ZrFe₄P₂ in #136 / r2SCAN with spin-orbit coupling in second variation / orbital contribution μ_L to the moment of the most magnetic atom in r²SCAN: 0.056 μB